DFT results

IrBO3 (space group R-3c), temperature: 300; HSE06; lattice thermal cond. κ_latt ∥ c (T = 300 K, HSE06, Boltzmann eq.) 77.65 W/(m K)
CaMgS2 (space group R-3m), temperature: 300; HSE06; lattice thermal cond. κ_latt ∥ c (T = 300 K, HSE06, Boltzmann eq.) 9.42 W/(m K)
MgSr3BaRbSbTe4 (space group P4/nmm), temperature: 300; HSE06; lattice thermal cond. κ_latt ∥ c (T = 300 K, HSE06, Boltzmann eq.) 1.02 W/(m K)
BeB2S4 (space group I-4), temperature: 300; HSE06; lattice thermal cond. κ_latt ∥ c (T = 300 K, HSE06, Boltzmann eq.) 77.14 W/(m K)
Be5PtTe6 (space group P42/mmc), temperature: 300; HSE06; lattice thermal cond. κ_latt ∥ c (T = 300 K, HSE06, Boltzmann eq.) 9.63 W/(m K)
CuIrO2 (space group R-3m), temperature: 300; HSE06; lattice thermal cond. κ_latt ∥ c (T = 300 K, HSE06, Boltzmann eq.) 70.71 W/(m K); increase in lattice thermal conductivity on isotopic purification at 300 K (HSE06) 7.0 %
NiMg6O8 (space group Fm-3m), temperature: 300; HSE06; lattice thermal cond. κ_latt ∥ c (T = 300 K, HSE06, Boltzmann eq.) 18.55 W/(m K); increase in lattice thermal conductivity on isotopic purification at 300 K (HSE06) 3.7 %
RhSbO4 (space group I41md), temperature: 300; HSE06; lattice thermal cond. κ_latt ∥ c (T = 300 K, HSE06, Boltzmann eq.) 58.99 W/(m K)
TiPt2O6 (space group P42/mnm), temperature: 300; HSE06; lattice thermal cond. κ_latt ∥ c (T = 300 K, HSE06, Boltzmann eq.) 40.56 W/(m K)
IrInS3 (space group R-3), temperature: 300; HSE06; lattice thermal cond. κ_latt ∥ c (T = 300 K, HSE06, Boltzmann eq.) 6.20 W/(m K)
CoAlO3 (space group R-3), temperature: 300; HSE06; lattice thermal cond. κ_latt ∥ c (T = 300 K, HSE06, Boltzmann eq.) 42.86 W/(m K)
In2AsP (space group P-4m2), temperature: 300; HSE06; lattice thermal cond. κ_latt ∥ c (T = 300 K, HSE06, Boltzmann eq.) 45.41 W/(m K)